HfN in Fm-3m, free-standing 0.64 nm thick (110) film, 4 atomic layers, 300 K, current along [001] by PBEsol on rescaled r²SCAN geometries (remark: not checked against measurements; functionals differ widely on its moments; a lower magnetic state may have been missed) -> ballistic conductance per unit width G/W 4.44 G₀/nm, Sharvin conductance per unit area 0.542 ×10¹⁵ S/m², ballistic conductance per area normalized to the bulk value 0.503, conductivity relative to bulk at the same constant relaxation time 0.271
ZrSi$_2$ in Cmcm, No. 63, freestanding (110) thin film (t = 0.84 nm), 14 atomic layers, both faces Si-terminated and cut 0.37 Å above the next Si layer, 300 K, current along [001] by PBEsol on rescaled r²SCAN geometries (remark: not checked against measurements) -> ballistic conductance per unit width G/W 4.14 G₀/nm, Sharvin conductance per unit area 0.387 ×10¹⁵ S/m², ballistic conductance per area normalized to the bulk value 1.02, conductivity relative to bulk at the same constant relaxation time 0.578
TiSi$_2$ in Fddd, No. 70, freestanding (111) thin film (t = 0.87 nm), with a the shortest axis and c the longest, 14 atomic layers, both faces Si-terminated and cut 0.28 Å above the next Si layer, with 4.4 O atoms/nm² adsorbed in an ordered layer on the top face, 300 K, current along [10-1] by RPBE on rescaled r²SCAN geometries (remark: not checked against measurements; partly reconstructed from the ideal cut) -> ballistic conductance per unit width G/W 3.98 G₀/nm, Sharvin conductance per unit area 0.352 ×10¹⁵ S/m², ballistic conductance per area normalized to the bulk value 0.611, conductivity relative to bulk at the same constant relaxation time 0.286
Mo$_2$N in I4$_1$/amd, No. 141, freestanding (100) thin film (t = 0.21 nm), 1 atomic layer, 300 K, current along [001] by PBEsol on rescaled r²SCAN geometries (remark: not checked against measurements) -> ballistic conductance per unit width G/W 2.67 G₀/nm, Sharvin conductance per unit area 0.980 ×10¹⁵ S/m², ballistic conductance per area normalized to the bulk value 1.10, conductivity relative to bulk at the same constant relaxation time 1.05, ballistic conductance fraction max(G↑, G↓)/(G↑ + G↓) 50 %
Al$_3$Pd$_2$ in P$\bar{3}$m1, No. 164, freestanding (11$\bar{2}$0) thin film (t = 0.21 nm), 1 atomic layer, 300 K, current along [1-100] by PBEsol on rescaled r²SCAN geometries (remark: not checked against measurements) -> ballistic conductance per unit width G/W 2.85 G₀/nm, Sharvin conductance per unit area 1.05 ×10¹⁵ S/m², ballistic conductance per area normalized to the bulk value 1.84, conductivity relative to bulk at the same constant relaxation time 1.36
NbAs in I4$_1$md, No. 109, freestanding (100) thin film (t = 0.69 nm), 4 atomic layers, with 2.4 Cl atoms/nm² adsorbed in an ordered layer on the top face, 300 K, current along [001] by PBEsol + non-self-consistent spin-orbit coupling on rescaled r²SCAN geometries (remark: not checked against measurements; a slightly lower magnetic state may exist) -> ballistic conductance per unit width G/W 1.57 G₀/nm, Sharvin conductance per unit area 0.177 ×10¹⁵ S/m², ballistic conductance per area normalized to the bulk value 8.79, conductivity relative to bulk at the same constant relaxation time 6.56
Al$_3$Pt$_2$ in P$\bar{3}$m1, No. 164, freestanding (01$\bar{1}$2) thin film (t = 0.42 nm), 6 atomic layers, 300 K, current along [2-1-10] by r2SCAN (remark: not checked against measurements) -> ballistic conductance per unit width G/W 4.26 G₀/nm, Sharvin conductance per unit area 0.781 ×10¹⁵ S/m², ballistic conductance per area normalized to the bulk value 1.61, conductivity relative to bulk at the same constant relaxation time 1.17
Pt in Fm$\bar{3}$m, No. 225, freestanding (111) thin film (t = 0.68 nm), 3 atomic layers, with 7.5 N atoms/nm² adsorbed in an ordered layer on the top face, 300 K, current along [1-21] by r²SCAN on rescaled PBEsol geometries (remark: not checked against measurements) -> ballistic conductance per unit width for a Fermi level shift of -0.2 eV 10.5 G₀/nm, ballistic conductance per unit width for a Fermi level shift of -0.1 eV 10.6 G₀/nm, ballistic conductance per unit width for a Fermi level shift of +0.1 eV 8.31 G₀/nm, ballistic conductance per unit width for a Fermi level shift of +0.2 eV 7.99 G₀/nm
HfSi$_2$ in Cmcm, No. 63, freestanding (010) thin film (t = 1.7 nm), 11 atomic layers, both faces Si-terminated and cut 2.10 Å above the next Hf layer, 300 K, current along [100] by PBEsol + non-self-consistent spin-orbit coupling on rescaled r²SCAN geometries (remark: not checked against measurements) -> ballistic conductance per unit width for a Fermi level shift of -0.2 eV 12.5 G₀/nm, ballistic conductance per unit width for a Fermi level shift of -0.1 eV 11.8 G₀/nm, ballistic conductance per unit width for a Fermi level shift of +0.1 eV 10.4 G₀/nm, ballistic conductance per unit width for a Fermi level shift of +0.2 eV 10.6 G₀/nm
TaN in P$\bar{6}$m2, No. 187, freestanding (0001) thin film (t = 0.72 nm), 5 atomic layers, both faces Ta-terminated, with 6.7 F atoms/nm² adsorbed in an ordered layer on the top face, 300 K, current along [11-20] by PBEsol on rescaled r²SCAN geometries (remark: not checked against measurements; functionals differ widely on its moments) -> ballistic conductance per unit width for a Fermi level shift of -0.2 eV 6.27 G₀/nm, ballistic conductance per unit width for a Fermi level shift of -0.1 eV 5.44 G₀/nm, ballistic conductance per unit width for a Fermi level shift of +0.1 eV 3.90 G₀/nm, ballistic conductance per unit width for a Fermi level shift of +0.2 eV 3.34 G₀/nm
IrAl$_3$ in P6$_3$/mmc, No. 194, freestanding (10$\bar{1}$0) thin film (t = 1.2 nm), 10 atomic layers, both faces Al-terminated, 300 K, current along [0001] by PBEsol on rescaled r²SCAN geometries (remark: not checked against measurements; partly reconstructed from the ideal cut) -> ballistic conductance per unit width G/W 2.70 G₀/nm, Sharvin conductance per unit area 0.174 ×10¹⁵ S/m², ballistic conductance per area normalized to the bulk value 0.444, conductivity relative to bulk at the same constant relaxation time 0.230
TiN in Fm$\bar{3}$m, No. 225, freestanding (100) thin film (t = 1.06 nm), 5 atomic layers, with 5.6 N atoms/nm² adsorbed in an ordered layer on the top face, 300 K, current along [011] by PBEsol on rescaled r²SCAN geometries (remark: not checked against measurements) -> ballistic conductance per unit width for a Fermi level shift of -0.2 eV 13.4 G₀/nm, ballistic conductance per unit width for a Fermi level shift of -0.1 eV 14.2 G₀/nm, ballistic conductance per unit width for a Fermi level shift of +0.1 eV 15.2 G₀/nm, ballistic conductance per unit width for a Fermi level shift of +0.2 eV 15.3 G₀/nm
NbSi$_2$ in P6$_2$22, No. 180, freestanding (0001) thin film (t = 2.2 nm), 10 atomic layers, 300 K, current along [10-10] by RPBE on rescaled r²SCAN geometries (remark: not checked against measurements) -> ballistic conductance per unit width G/W 9.55 G₀/nm, Sharvin conductance per unit area 0.334 ×10¹⁵ S/m², ballistic conductance per area normalized to the bulk value 0.977, conductivity relative to bulk at the same constant relaxation time 0.681
Co in P6$_3$/mmc, No. 194, freestanding (0001) thin film (t = 1.19 nm), 6 atomic layers, with 9.6 O atoms/nm² adsorbed in an ordered layer on the top face, 300 K, current along [1-100] by RPBE on rescaled PBEsol geometries (remark: not checked against measurements) -> ballistic conductance per unit width G/W 14.3 G₀/nm, Sharvin conductance per unit area 0.911 ×10¹⁵ S/m², ballistic conductance per area normalized to the bulk value 0.879, conductivity relative to bulk at the same constant relaxation time 0.648, G↑/(G↑ + G↓) in the ballistic limit (↑ = majority spin) 41 %
Al$_3$Cu$_2$ in P$\bar{3}$m1, No. 164, freestanding (11$\bar{2}$0) thin film (t = 1.43 nm), 7 atomic layers, 300 K, current along [0001] by RPBE on rescaled r²SCAN geometries (remark: not checked against measurements) -> ballistic conductance per unit width G/W 9.37 G₀/nm, Sharvin conductance per unit area 0.496 ×10¹⁵ S/m², ballistic conductance per area normalized to the bulk value 0.809, conductivity relative to bulk at the same constant relaxation time 0.670
TaSi$_2$ in P6$_2$22, No. 180, freestanding (0001) thin film (t = 0.22 nm), 1 atomic layer, 300 K, current along [11-20] by r2SCAN (remark: not checked against measurements; the relaxation wasn't fully converged; magnetic here, unlike the bulk, perhaps spuriously; the density wasn't fully converged) -> ballistic conductance per unit width for a Fermi level shift of -0.2 eV 4.47 G₀/nm, ballistic conductance per unit width for a Fermi level shift of -0.1 eV 4.46 G₀/nm, ballistic conductance per unit width for a Fermi level shift of +0.1 eV 4.66 G₀/nm, ballistic conductance per unit width for a Fermi level shift of +0.2 eV 4.38 G₀/nm